Computed values

According to WC, Sr2Rh (space group Fm-3m) has a DOS near E$_F$ (about ±0.2 eV) of 0.952 states/eV per atom and an average v$_F$ of 3.347 10⁵ m/s.
At the rMS-RPBEl level, the (010) surface of HfTa2MoC4 (space group C2/m) (6.3 Å film) shows a DOS near E$_F$ (about ±0.2 eV) of 0.365 states/eV per atom.